Calculated properties

Task: estimate the PET-MAD-S 1.6 (machine-learned potential) result for Ba2AgAuIn (Pmmn) (2/2 superlattice).
Answer: ΔH_f -0.57 eV/atom

Q: What does DFT (PBEsol) give for TaWN (P4/nmm)?
A: The ΔH_f is -0.85 eV/atom.

Q: What does r2SCAN meta-GGA give for CaZnP (C2/m)?
A: The ΔH_f is -0.89 eV/atom.

Q: What does r2SCAN meta-GGA give for ordered Ba0.5Sr0.5CdBiH (P21/m) (2/2 superlattice)?
A: The ΔH_f is -0.60 eV/atom.

Q: What does DFT (PBEsol) give for Ta2Rh2CuAu (P4mm) (1 + 1 superlattice)?
A: The ΔH_f is -0.32 eV/atom.

Q: What does RPA@r²SCAN give for TiWMn (I4mm)?
A: The ΔH_f is -0.12 eV/atom.

Task: estimate the rSCAN result for Cd2HfAlPd4 (P4/mmm) (1 + 1 superlattice) (remark: doubtful: it includes the strain energy of another functional's geometry).
Answer: ΔH_f -0.60 eV/atom

Q: What does MS0 give for Ru3Co2Ni (P3m1) (remark: doubtful: it includes the strain energy of another functional's geometry)?
A: The ΔH_f is 0.08 eV/atom.